Computed values

amorphous InGaZnO4 (cooled at 3 K/ps), O atom (bonded to 1 In, 1 Ga and 1 Zn; to 1 Ga and 2 Zn without the defect; 2.86 Å from the defect) at interstitial H (charge -1; as H on metal; nearest metals Zn at 1.7 Å, Ga at 1.8 Å, Ga at 3.0 Å, Zn at 3.3 Å and Ga at 3.3 Å)
functional: r²SCAN
remark: such values missed their lab check; a learned potential made the glass; usually not the lowest form at this charge; includes a lasting rearrangement of the glass; the sign means little, as η is near 1
electric quadrupole coupling constant C_Q of the O-17 nucleus: 2.73 MHz
electric field gradient asymmetry parameter: 0.98